[r²SCAN] Au3Cu2Mg2 [Cmmm, no. 65]: plasma frequency = 7.49 eV, rms Fermi velocity = 10.8 ×10⁵ m/s, resistivity times mean free path = 9.96 ×10⁻¹⁶ Ω m², lowest plasma frequency = 6.64 eV, highest plasma frequency = 7.95 eV, resistivity times mean free path along best axis = 8.51 ×10⁻¹⁶ Ω m²
[r²SCAN] Rb3CoAg2H9 [R-3m]: plasma frequency = 0.76 eV, rms Fermi velocity = 1.30 ×10⁵ m/s, resistivity times mean free path = 133 ×10⁻¹⁶ Ω m², lowest plasma frequency = 0.60 eV, highest plasma frequency = 0.83 eV, resistivity times mean free path along best axis = 120 ×10⁻¹⁶ Ω m²
[r²SCAN] Mg2PdSi [P63/mmc]: plasma frequency = 5.02 eV, rms Fermi velocity = 7.28 ×10⁵ m/s, resistivity times mean free path = 16.4 ×10⁻¹⁶ Ω m², lowest plasma frequency = 3.16 eV, highest plasma frequency = 5.73 eV, resistivity times mean free path along best axis = 13.5 ×10⁻¹⁶ Ω m²
[r²SCAN] LuNiSi2 [Cmcm]: plasma frequency = 4.87 eV, rms Fermi velocity = 6.63 ×10⁵ m/s, resistivity times mean free path = 14.6 ×10⁻¹⁶ Ω m², lowest plasma frequency = 3.97 eV, highest plasma frequency = 5.30 eV, resistivity times mean free path along best axis = 12.4 ×10⁻¹⁶ Ω m²
[r²SCAN] Sn2Ni9Ti [P4/mmm, no. 123]: plasma frequency = 2.24 eV, rms Fermi velocity = 2.38 ×10⁵ m/s, resistivity times mean free path = 28.2 ×10⁻¹⁶ Ω m², lowest plasma frequency = 2.08 eV, highest plasma frequency = 2.31 eV, resistivity times mean free path along best axis = 26.5 ×10⁻¹⁶ Ω m²
[r²SCAN] AlIrY [Pbcm, no. 57]: plasma frequency = 3.51 eV, rms Fermi velocity = 4.02 ×10⁵ m/s, resistivity times mean free path = 17.7 ×10⁻¹⁶ Ω m², lowest plasma frequency = 2.08 eV, highest plasma frequency = 4.47 eV, resistivity times mean free path along best axis = 11.8 ×10⁻¹⁶ Ω m²
[r²SCAN] SnNiPt2 [I4/mmm, no. 139]: plasma frequency = 3.62 eV, rms Fermi velocity = 4.36 ×10⁵ m/s, resistivity times mean free path = 19.0 ×10⁻¹⁶ Ω m², lowest plasma frequency = 3.07 eV, highest plasma frequency = 4.51 eV, resistivity times mean free path along best axis = 13.4 ×10⁻¹⁶ Ω m²
[r²SCAN] Sc4MgRu5 [P4/mmm]: plasma frequency = 6.21 eV, rms Fermi velocity = 5.18 ×10⁵ m/s, resistivity times mean free path = 7.73 ×10⁻¹⁶ Ω m², lowest plasma frequency = 4.33 eV, highest plasma frequency = 6.96 eV, resistivity times mean free path along best axis = 6.21 ×10⁻¹⁶ Ω m²